Simulation summary

formula & case & theory & remark & electric quadrupole coupling constant C_Q of the O-17 nucleus [MHz] & electric field gradient asymmetry parameter \\
\hline
underdense amorphous InGaZnO$_4$ of density 5.53 g/cm³ & O atom (neighbours Ga at 1.85 Å (which has 4 O), Ga at 1.86 Å (4 O), In at 2.21 Å (5 O); 2.96 Å from the defect) at an O vacancy holding one H (charge +1; as H on metal; the missing O was bonded to 2 In and 1 Ga; nearest metals Ga at 2.0 Å, In at 2.1 Å, In at 2.7 Å, Ga at 3.0 Å and Zn at 3.3 Å) & HSE06 on r2SCAN geometries & such values missed their lab check; a learned potential made the glass & 4.95 & 0.65 \\